1. initially bare MgO(100), then modified (O replaced by 2 F: 2.8 per nm²), recoil ejection of Mg from the surface, kick along the outward normal to the Mg atom, which has 4 Mg-F bonds to the surface and is outermost, 1.41 nm² cell at 0 K: r2SCAN (remark: on a coarse k-mesh that may miss the band edges) calculated band gap of the slab (before the kick) 4.37 eV
2. bare Si0.5Ge0.5(100), with buckled dimers (p(2×2)), recoil ejection of Si from the surface, kick along the outward normal to the Si atom, which has 3 Si-Ge and 1 Si-Si bonds to the surface and lies 1.55 Å below the highest atom, 1.22 nm² cell at 0 K: r2SCAN (remark: on a coarse k-mesh that may miss the band edges) calculated band gap of the slab (before the kick) 0.58 eV